DFT results

- Si(111) with one H on each top Si atom, etch step I(g) → I (on the site's own Ge), with the surface's Ge-I parted (the first reaction of I• near the Ge-Si back bond of (*Si)GeI3), in-plane supercell area: 1.15 nm2: transition-state theory on rev-vdW-DF2//r2SCAN+rVV10 (remark: r2SCAN+rVV10 missed its lab check on barriers; a barrierless path may exist; another bond may react more easily; semilocal DFT tends to lower or remove radicals' barriers; without the halogen atom's spin-orbit coupling) log10(rate/s⁻¹) per free site, from the gas at 1 Torr and 250 °C 4.0, log10(rate/s⁻¹) per free site, from the gas at 1 Torr and 600 °C 4.1
- H-precovered 4H-SiC(000-1) surface with bilayer steps, bare only where the reaction needs open sites, reaction SiCl4(g) → SiCl3* + Cl* (dissociative adsorption; SiCl3 goes to the C atom and Cl to the Si atom) at an atom of a step's edge and a top atom bonded to it (bare Si and bare C), 2.62 nm² simulation cell: transition-state theory on rev-vdW-DF2//r2SCAN+rVV10 (remark: r2SCAN+rVV10 missed its lab check on barriers) log10(rate/s⁻¹) per free site from the gas at 1 Torr, 1100 °C 2.3, log10(rate/s⁻¹) per free site from the gas at 1 Torr, 1350 °C 2.3, log10(rate/s⁻¹) per free site from the gas at 1 Torr, 1600 °C 2.3, log10 k (s⁻¹) for barrier crossing from the adsorbed state, 1100 °C 11.5
- α-cristobalite SiO2(101) with 4.9 single silanols per nm², etch step (*O)2SiF2 + HCl(g) → (*O)SiClF2 + *OH (HCl breaking the Si-O back bond; once the site has reacted with 1 HF), 1.63 nm² cell: transition-state theory on HSE06-D3(BJ)//r2SCAN+rVV10 (remark: r2SCAN+rVV10 missed its lab check on barriers) log10(rate/s⁻¹) per free site, from the gas at 1 Torr and 25 °C -17.4, log10(rate/s⁻¹) per free site, from the gas at 1 Torr and 250 °C -9.0, log10(rate/s⁻¹) per free site, from the gas at 1 Torr and 600 °C -4.5, log10 k (k in s⁻¹) at 25 °C, starting from the adsorbed state -15.3, log10 k (k in s⁻¹) at 250 °C, starting from the adsorbed state -3.7, log10 k (k in s⁻¹) at 600 °C, starting from the adsorbed state 2.5
- bare GaN(10-10), etch step *Ga + *NH2 + HF(g) → *Ga-F + NH3(g) (HF turning NH2 into NH3; once the site has reacted with 2 HF), 0.99 nm² cell: transition-state theory on rev-vdW-DF2//r2SCAN+rVV10 (remark: not checked against measurements; the products lie above the transition state) log10(r/s⁻¹) for barrier crossing per vacant site from the gas at 1 Torr and 250 °C -3.7, log10(r/s⁻¹) for barrier crossing per vacant site from the gas at 1 Torr and 600 °C -0.9, log₁₀ of the surface reaction rate constant k (s⁻¹) from the adsorbed state at 25 °C -11.8, log₁₀ of the surface reaction rate constant k (s⁻¹) from the adsorbed state at 250 °C -0.9, log₁₀ of the surface reaction rate constant k (s⁻¹) from the adsorbed state at 600 °C 4.9
- Ge(110) surface with its remaining dangling bonds terminated by H, reaction H2Se(g) → SeH* + H* (dissociative adsorption) at two bonded surface atoms (bare Ge and bare Ge), 1.36 nm² simulation cell: transition-state theory on RPBE//r2SCAN+rVV10 (remark: r2SCAN+rVV10 missed its lab check on barriers) log10(rate/s⁻¹) per free site from the gas at 1 Torr, 300 °C 0.3, log10(rate/s⁻¹) per free site from the gas at 1 Torr, 400 °C 0.5, log10(rate/s⁻¹) per free site from the gas at 1 Torr, 500 °C 0.7
- Si0.5Ge0.5(100)(2×1) with two H per dimer (one on each atom), etch step (*Ge)(*GeH)(*Si)Si(OH) + H2O(g) → (*Ge)(*Si)Si(OH)2 + *GeH2 (H2O breaking the Si-Ge dimer bond), initial coordination shell of Si: O at 1.66 Å, Si at 2.36 Å, two Ge at 2.40 and 2.46 Å, rupture of the 2.46 Å bond, supercell area 1.22 nm²: transition-state theory on HSE06-D3(BJ)//r2SCAN+rVV10 with a ωB97M-V cluster correction (remark: r2SCAN+rVV10 missed its lab check on barriers; one random arrangement of the alloy) log10(r/s⁻¹) for barrier crossing per vacant site from the gas at 1 Torr and 25 °C -11.2, log10(r/s⁻¹) for barrier crossing per vacant site from the gas at 1 Torr and 250 °C -5.3, log10(r/s⁻¹) for barrier crossing per vacant site from the gas at 1 Torr and 600 °C -2.0, log₁₀ of the surface reaction rate constant k (s⁻¹) from the adsorbed state at 25 °C -7.7, log₁₀ of the surface reaction rate constant k (s⁻¹) from the adsorbed state at 250 °C 0.8, log₁₀ of the surface reaction rate constant k (s⁻¹) from the adsorbed state at 600 °C 5.3
- clean Si0.75Ge0.25(001)-(2×1) at the in-plane lattice constant of Si (−1.0% strain), reaction SiH3CH3(g) → SiH2CH3* + H* (dissociative adsorption) at the two atoms of one dimer (bare Si and bare Si), 2.36 nm² simulation cell: transition-state theory on RPBE//r2SCAN+rVV10 (remark: r2SCAN+rVV10 missed its lab check on barriers; one random arrangement of the alloy) log10(rate/s⁻¹) per free site from the gas at 1 Torr, 400 °C -1.2, log10(rate/s⁻¹) per free site from the gas at 1 Torr, 600 °C -0.4, log10(rate/s⁻¹) per free site from the gas at 1 Torr, 800 °C 0.1, log10(rate/s⁻¹) per free site from the gas at 1 Torr, 1000 °C 0.5
- clean amorphous HfO2 surface, etch step CH2F2(g) → CH2F (on 1 Hf and 1 O) + F (on 1 Hf) (CH2F2 breaking its C-F bond), in-plane supercell area: 1.19 nm2: transition-state theory on rev-vdW-DF2//r2SCAN+rVV10 (remark: not checked against measurements; one patch of a glass that a learned potential made) log10(rate/s⁻¹) per free site, from the gas at 1 Torr and 250 °C 2.2, log10(rate/s⁻¹) per free site, from the gas at 1 Torr and 600 °C 2.0, log10 k (k in s⁻¹) at 25 °C, starting from the adsorbed state 1.5, log10 k (k in s⁻¹) at 250 °C, starting from the adsorbed state 6.1, log10 k (k in s⁻¹) at 600 °C, starting from the adsorbed state 8.6
- LaF3 (0001) surface, ligand transfer F* + SiBr4 → Br* + SiFBr3, which hands Br to a top La atom (originally bonded to 9 F), in-plane supercell area: 1.33 nm2: transition-state theory on ωB97M-V//r2SCAN+rVV10 (remark: r2SCAN+rVV10 missed its lab check on barriers) log10(rate/s⁻¹) per free site, from the gas at 1 Torr and 250 °C 4.0, log10(rate/s⁻¹) per free site, from the gas at 1 Torr and 350 °C 3.5, log10 k (k in s⁻¹) at 150 °C, starting from the adsorbed state 9.0, log10 k (k in s⁻¹) at 250 °C, starting from the adsorbed state 9.7, log10 k (k in s⁻¹) at 350 °C, starting from the adsorbed state 10.1
- H/Si(001)-(2×1) with one subsurface P atom under the active site, reaction Si3H8(g) + H* → SiH3* + Si2H6(g) (exchange with a surface group; the molecule's Si atom gives one of its own H atoms to the leaving group, and takes the surface's) at a surface Si atom, 2.36 nm² simulation cell: transition-state theory on rev-vdW-DF2//r2SCAN+rVV10 (remark: not checked against measurements; its electronic state is in doubt; other bonds change too) log10(rate/s⁻¹) per free site from the gas at 1 Torr, 400 °C -6.3, log10(rate/s⁻¹) per free site from the gas at 1 Torr, 600 °C -4.2, log10(rate/s⁻¹) per free site from the gas at 1 Torr, 800 °C -2.9, log10(rate/s⁻¹) per free site from the gas at 1 Torr, 1000 °C -2.0, log10 k (s⁻¹) for barrier crossing from the adsorbed state, 400 °C 2.9, log10 k (s⁻¹) for barrier crossing from the adsorbed state, 600 °C 5.5
- amorphous InGaZnO4 with 6.9 OH per nm², reaction O-SnMe(NMe2)2* + H2O → O-SnMe(NMe2)(OH)* + HNMe2 (co-reactant's ligand exchange; following O-H* + SnMe(NMe2)3 → O-SnMe(NMe2)2* + HNMe2; the grafted Sn is bonded to two O of the surface), 1.16 nm² cell: transition-state theory on r2SCAN+rVV10 (remark: this method missed its lab check on barriers; a higher saddle may lie on the way; one patch of a glass that a learned potential made) log10(rate/s⁻¹) per free site from the gas at 1 Torr, 300 °C 4.7, log10(rate/s⁻¹) per free site from the gas at 1 Torr, 400 °C 4.3, log10 k (s⁻¹) for barrier crossing from the adsorbed state, 100 °C 5.1, log10 k (s⁻¹) for barrier crossing from the adsorbed state, 200 °C 6.5, log10 k (s⁻¹) for barrier crossing from the adsorbed state, 300 °C 7.5, log10 k (s⁻¹) for barrier crossing from the adsorbed state, 400 °C 8.1
- NH2/NH-terminated β-Si3N4(0001) (6.0 NH2/nm², 6.0 NH/nm²), etch step (*N)2(*NH)SiF + H2O(g) → (*N)2SiF(OH)···*NH2 (H2O adding across the Si-N back bond (to *NH); biaxially strained by -4%), lateral cell size: 1.38 nm²: transition-state theory on rev-vdW-DF2//r2SCAN+rVV10 (remark: r2SCAN+rVV10 missed its lab check on barriers) log10(r/s⁻¹) for barrier crossing per vacant site from the gas at 1 Torr and 25 °C -22.1, log10(r/s⁻¹) for barrier crossing per vacant site from the gas at 1 Torr and 250 °C -12.0, log10(r/s⁻¹) for barrier crossing per vacant site from the gas at 1 Torr and 600 °C -6.5, log₁₀ of the surface reaction rate constant k (s⁻¹) from the adsorbed state at 25 °C -18.6, log₁₀ of the surface reaction rate constant k (s⁻¹) from the adsorbed state at 250 °C -5.9, log₁₀ of the surface reaction rate constant k (s⁻¹) from the adsorbed state at 600 °C 0.8